Within r²SCAN, PtAuZn4 (space group #12) is found to have a bare conduction-electron plasma energy E_p of 7.60 eV, a smallest eigenvalue of the unscreened plasma frequency tensor of 6.27 eV, a lowest plasmon frequency of 10.85 eV, a LSPR quality factor −ε′/ε″ (λ = 633 nm) of 1.1, an α_s (opaque sample) of 22 % and a luminous transmittance of a 10 nm thick film of 28 %. Within r²SCAN, SrNi2Al9 (space group I41/amd) is found to have a bare conduction-electron plasma energy E_p of 3.34 eV, a smallest eigenvalue of the unscreened plasma frequency tensor of 2.82 eV, a lowest plasmon frequency of 15.31 eV, a LSPR quality factor −ε′/ε″ (λ = 633 nm) of 0.35, an α_s (opaque sample) of 31 % and a luminous transmittance of a 10 nm thick film of 16 %.